Calculated properties

Q: What does SevenNet-0 (machine-learned potential) give for BaPbNb2O6 (No. 123)?
A: The lowest zone-center optical phonon frequency (negative if imaginary) is -34.74 cm^-1.

Q: What does PET-OMat-S (machine-learned potential) give for IrCuAl2 (No. 123) (-3% biaxial strain in the (100) plane, other dimensions held)?
A: The lowest zone-center optical phonon frequency (negative if imaginary) is 131.1 cm^-1.

Q: What does SevenNet-l3i5+D3(BJ) (machine-learned potential) give for trigonal tellurium (No. 152) (+0.75% biaxial strain in the (0001) plane)?
A: The lowest zone-center optical phonon frequency (negative if imaginary) is 58.29 cm^-1.

Q: What does PET-MAD-S 1.6 (machine-learned potential) give for a sheet of ZrS2 (+0.75% uniaxial strain along a shortest lattice vector)?
A: The lowest zone-center optical phonon frequency (negative if imaginary) is 162.3 cm^-1.